Computed values

[r2SCAN+rVV10] GeO2 (amorphous), one H2 molecule, at one cell's bottleneck, in a ring of 8 Ge and 8 O atoms, centred 2.21 Å from the nearest atom of the undisturbed glass, closest contact H to O 2.07 Å (remark: not checked against measurements; a learned potential made the glass): gas permeation barrier, taken as the maximum insertion energy along the easiest path through the glass with respect to the free gas = 0.21 eV, energy barrier for diffusion along the easiest path through the glass (highest point minus lowest-energy site) = 0.36 eV, zero-point contribution to the permeation barrier = 0.12 eV